Computed values

Formula	Symmetry	Theory	Result
Ag6CuF12	P-1	r2SCAN+U	electric field gradient Vzz at Cu -22.3 ×10²¹ V/m²; Cu-site field-gradient asymmetry parameter 0.31; abs(CQ) for Cu 119 MHz; position of the highest-frequency peak in the copper NQR spectrum 60.3 MHz
BiSnZr6	Pm-3	r2SCAN	electric field gradient Vzz at Zr 7.54 ×10²¹ V/m²; Zr-site field-gradient asymmetry parameter 0.46; abs(CQ) for Zr 32.1 MHz; position of the highest-frequency peak in the zirconium NQR spectrum 9.27 MHz; electric field gradient Vzz at Sn 0.00 ×10²¹ V/m²; electric field gradient Vzz at Bi 0.00 ×10²¹ V/m²
As2Hf3P2Ti	P3m1	r2SCAN	electric field gradient Vzz at Ti -1.75 ×10²¹ V/m²; Ti-site field-gradient asymmetry parameter 0.00; abs(CQ) for Ti 10.4 MHz; position of the highest-frequency peak in the titanium NQR spectrum 2.24 MHz
AgTe2Y	Amm2	r2SCAN+rVV10	electric field gradient Vzz at Ag -1.65 ×10²¹ V/m²; Ag-site field-gradient asymmetry parameter 0.66; electric field gradient Vzz at Y -4.54 ×10²¹ V/m²; Y-site field-gradient asymmetry parameter 0.63